Simulation summary

In5PAs4 (R3m) / r²SCAN / E_form -0.4 eV per atom